Simulation summary

Calculations on the gas-phase silylation RhCl(CO)2 + Si2Cl6 → Rh(SiCl3)(CO)2 + SiCl4 with ωB97X-D3(BJ) yield a Rh-Si distance (new bond in the first product) of 2.24 Å, a Rh-Si Mayer bond order (new bond in the first product) of 0.88, a Hirshfeld charge on the Rh in the first product of 0.06 e, a Si-Cl distance (new bond in the second product) of 2.02 Å, a Si-Cl Mayer bond order (new bond in the second product) of 1.25 and a Hirshfeld charge on the Si in the second product of 0.34 e.
Calculations on the product complex of the gas-phase abstraction RhCl3 + SiH3 → RhCl2 + SiH3Cl (doublet) with ωB97X-D3(BJ) yield a Rh-Si distance (additional bond between the two reactants) of 2.34 Å, a Rh-Si Mayer bond order (additional bond between the two reactants) of 0.60, a Rh-H distance (additional bond between the two reactants) of 1.70 Å, a Rh-H Mayer bond order (additional bond between the two reactants) of 0.36, a total Hirshfeld charge on the first reactant's atoms of -0.22 e and a net spin population on the first reactant's atoms of 1.00.
With ωB97X-D3(BJ), we obtain for RhH(CO)$_4$ + SiH$_4$ → Rh(SiH$_3$)(CO)$_4$ + H$_2$ (silylation, gas phase) a Rh-Si distance (new bond in the first product) of 2.40 Å, a Rh-Si Mayer bond order (new bond in the first product) of 0.79, a Hirshfeld charge on the Rh in the first product of 0.15 e, a H-H distance (new bond in the second product) of 0.76 Å and a H-H Mayer bond order (new bond in the second product) of 1.00.
Calculations on Rh(CH$_2$CHCH$_2$)$_3$ + SiH$_2$Cl$_2$ → Rh(CH$_2$CHCH$_2$)$_2$(SiHCl$_2$) + CH$_3$CHCH$_2$ (silylation, gas phase) with ωB97X-D3(BJ) yield a Rh-Si distance (new bond in the first product) of 2.25 Å, a Rh-Si Mayer bond order (new bond in the first product) of 0.93, a Hirshfeld charge on the Rh in the first product of 0.23 e, a H-C distance (new bond in the second product) of 1.10 Å and a H-C Mayer bond order (new bond in the second product) of 0.96.
With ωB97X-D3(BJ), we obtain for gaseous Rh(SiH3)(CO)⁺ (doublet, cation of: carbonyl(silyl)rhodium) a Rh-Si distance of 2.209 Å, a Rh-C distance of 1.919 Å and a C-Rh-Si angle of 107 degrees.
Calculations on the gas-phase silylation Rh(cod)Cp + SiH4 → Rh(SiH3)(cod) + CpH (cod: 1,5-cyclooctadiene) with ωB97X-D3(BJ) yield a Rh-Si distance (new bond in the first product) of 2.33 Å, a Rh-Si Mayer bond order (new bond in the first product) of 0.93, a Hirshfeld charge on the Rh in the first product of 0.24 e, a H-C distance (new bond in the second product) of 1.11 Å and a H-C Mayer bond order (new bond in the second product) of 0.92.
Calculations on gaseous Rh(SiH3)(CO)3⁺ (doublet, cation of: tricarbonyl(silyl)rhodium) with ωB97X-D3(BJ) yield a Rh-Si distance of 2.364 Å, a shortest Rh-C distance (center to ligand) of 1.990 Å, a longest Rh-C distance (center to ligand) of 2.031 Å, a smallest C-Rh-C angle of 96 degrees, a largest C-Rh-C angle of 165 degrees and a smallest C-Rh-Si angle of 85 degrees.
Calculations on the gas-phase silylation Rh(C2H4)2(acac) + Si2H6 → Rh(C2H4)2(SiH3) + SiH3OC(CH3)(CHC(CH3)(O)) (acac: acetylacetonate) with ωB97X-D3(BJ) yield a Rh-Si distance (new bond in the first product) of 2.22 Å, a Rh-Si Mayer bond order (new bond in the first product) of 1.11 and a Hirshfeld charge on the Rh in the first product of 0.26 e.